Calculated properties

[TM] Pt-Pd-In compound PtPd2In (space group #123) (remark: doubtful: it includes the strain energy of another functional's geometry): enthalpy of formation = -0.45 eV atom⁻¹
[HSE06+D3(BJ)] titanium zirconium tantalum selenide TiZrTaSe6 (space group #146), freestanding sheet, 1L (remark: doubtful: it includes the strain energy of another functional's geometry): enthalpy of formation = -1.03 eV atom⁻¹
[r2SCAN] Sr-Y-Zn compound Sr3YZn4 (space group #123): enthalpy of formation = -0.21 eV atom⁻¹
[PET-OMat-S (machine-learned potential)] Fe2Pd3Au (space group P4/mmm): enthalpy of formation = -0.09 eV atom⁻¹
[PET-MAD-S 1.6 (machine-learned potential)] TaPtCuZn (space group F-43m): enthalpy of formation = -0.35 eV atom⁻¹
[AM05] hafnium zirconium iron selenide Hf3Zr3FeSe2 (space group #157) (remark: doubtful: it includes the strain energy of another functional's geometry): enthalpy of formation = -0.69 eV atom⁻¹
[r2SCAN] AgAlSnSe4 (space group Imma): enthalpy of formation = -0.57 eV atom⁻¹
[vdW-DF3-opt1] V-Cu-Ga compound V2CuGa (space group #11) (remark: doubtful: it includes the strain energy of another functional's geometry): enthalpy of formation = -0.10 eV atom⁻¹
[r2SCAN-L] RbSbS2 (space group #2) (remark: doubtful: it includes the strain energy of another functional's geometry): enthalpy of formation = -0.85 eV atom⁻¹
[vdW-DF2] La2MoO6 (space group I41/acd) (remark: doubtful: it includes the strain energy of another functional's geometry): enthalpy of formation = -3.34 eV atom⁻¹
[HSE06] Hf-Pd-Al compound HfPd8Al2 (space group #71) (remark: doubtful: it includes the strain energy of another functional's geometry): enthalpy of formation = -0.90 eV atom⁻¹
[PBEsol] BiAsTe3 (space group #11): enthalpy of formation = -0.07 eV atom⁻¹
[LDA] K2Cd2STeSe (space group #8) (remark: doubtful: it includes the strain energy of another functional's geometry): enthalpy of formation = -0.82 eV atom⁻¹
[LDA] YScTa2Ir4Sb4 (space group #6) (remark: doubtful: it includes the strain energy of another functional's geometry): enthalpy of formation = -0.69 eV atom⁻¹
[SCAN] Pb2Ta2O7 (space group C2/m) (remark: doubtful: it includes the strain energy of another functional's geometry): enthalpy of formation = -2.41 eV atom⁻¹
[r2SCAN-L] lanthanum yttrium phosphide LaY4P5 (space group #71) (remark: doubtful: it includes the strain energy of another functional's geometry): enthalpy of formation = -1.78 eV atom⁻¹
[r2SCAN] InSbSe2 (space group #166): enthalpy of formation = -0.32 eV atom⁻¹
[rVV10] Zr2Sn3S5Se5 (space group #8), freestanding sheet, 1L: enthalpy of formation = -0.70 eV atom⁻¹
[LDA] BaScAuSe3 (space group P21/m) (remark: doubtful: it includes the strain energy of another functional's geometry): enthalpy of formation = -1.43 eV atom⁻¹
[SevenNet-l3i5 (machine-learned potential)] K4Ag2SbBi (space group Amm2): enthalpy of formation = -0.40 eV atom⁻¹
[SevenNet-0 (machine-learned potential)] Hf-Mn-Ir compound Hf4Mn3Ir (space group #47): enthalpy of formation = -0.41 eV atom⁻¹
[r2SCAN+SOC] La-Au compound LaAu3 (space group #194): enthalpy of formation = -0.73 eV atom⁻¹
[MACE-MPA-0 (machine-learned potential)] yttrium germanide Y5Ge4 (space group #12): enthalpy of formation = -0.82 eV atom⁻¹
[MACE-MPA-0 (machine-learned potential)] InGa2N2As (space group #44) (remark: doubtful: it relaxed to a cell whose proportions differ from the given one's by over 8%): enthalpy of formation = -0.13 eV atom⁻¹